Computed values

Ga3AlAs4 (P3m1) by HSE06 hybrid DFT => calculated minimum direct energy gap 1.414 eV; vs experiment: Ga0.75Al0.25As (alloy, F-43m): band gap 1.81 eV (film, 300 K, direct, reflectivity)